Calculated properties

At the r2SCAN level, a neutral Hf vacancy in Hf6NO (R-3) (supercell size: 32 atoms) shows an average outward breathing displacement of the defect's nearest neighbours of 0.035 Å and a largest host-atom relaxation distance of 0.096 Å.
According to PET-OMat-S (machine-learned potential), a neutral Se vacancy (next to 2 Ca and 4 La) in LaCa4Se5 (I4/mmm) (30-atom cell, chemical potentials of the pure elements) has an E_f of 4.85 eV.
At the r2SCAN-L level, Al substituting for Sn (4-fold site) in Pt2AgSn4 (R-3m) (1 in 16) (remark: doubtful: it includes the strain energy of another functional's geometry) shows an energy of substitution of -0.67 eV.
At the vdW-DF2 level, Al replacing Zn in ZnCuY2As2O2 (P-4m2) (1 in every 4 substituted) shows a density of states N(E) averaged over approximately E_F ± 0.4 eV of 0.191 states/eV per atom.
According to r2SCAN+D3(BJ), Sn2VSe6 (R-3) (remark: not the ground state; doubtful) has an average volume per atom of 24.2 Å3/atom.
According to r2SCAN, Nb replacing Hf in hafnium tritelluride (P2_1/m) (1 in every 8 substituted) has a density of states N(E) averaged over approximately E_F ± 0.4 eV of 0.277 states/eV per atom.
At the r2SCAN level, the (101) surface plane of RhTa2 (I4/mcm) (thickness t = 11.9 Å) shows a ⟨d_NN⟩ of 2.604 Å, a height difference between the highest and lowest nuclei in the film of 10.26 Å and a minimum atomic pair distance r_min of 2.512 Å.
At the HSE06 level, the (10-10) surface plane of BiSn3Te4 (R-3m) (thickness t = 4.0 Å) shows a theoretical E_gap of 0.00 eV.